Within r2SCAN+U, Co2As2O7 (space group C2, No. 5) is found to have a mass loss as O2 in the first decomposition step of 2.8 %. Cs3NaRu2O8 (space group P-3m1, No. 164) was studied in r²SCAN, where its mass loss as O2 in the first decomposition step equals 0.7 %.